First-principles data

Task: estimate the r²SCAN result for Ca3Ni5Si [P-3m1].
Answer: net magnetic moment μ 0.0 μB/atom

Task: estimate the r²SCAN result for OsBrF5 [P4/n] (remark: the magnetic order is undecided).
Answer: net magnetic moment μ 0.3 μB/atom

Task: estimate the r²SCAN result for PdIn [Fm-3m].
Answer: net magnetic moment μ 0.0 μB/atom

Q: What does PBEsol give for TlCuMgSe2 [I-4m2]?
A: The net magnetic moment μ is 0.0 μB/atom.

Task: estimate the PBEsol result for UPt2Ge2 [P4/nmm].
Answer: net magnetic moment μ 0.0 μB/atom

Task: estimate the HSE06 result for HgSb2O6 [P-31m].
Answer: net magnetic moment μ 0.0 μB/atom

Q: What does r²SCAN+rVV10 give for RaPtI6 [F-43m]?
A: The net magnetic moment μ is 0.0 μB/atom.

Task: estimate the PBE result for Mn2VF6 [P-31m].
Answer: net magnetic moment μ 0.8 μB/atom

Task: estimate the r²SCANh result for Ba2ZnSe2F2 [P-4m2].
Answer: net magnetic moment μ 0.0 μB/atom

Q: What does r²SCAN give for HfZrIr6 [P4/mmm]?
A: The net magnetic moment μ is 0.0 μB/atom.

Q: What does r²SCAN+U+rVV10 give for CrOF2 [Cc]?
A: The net magnetic moment μ is 0.5 μB/atom.

Task: estimate the r²SCAN result for CsIr2SbAs [I4mm].
Answer: net magnetic moment μ 0.0 μB/atom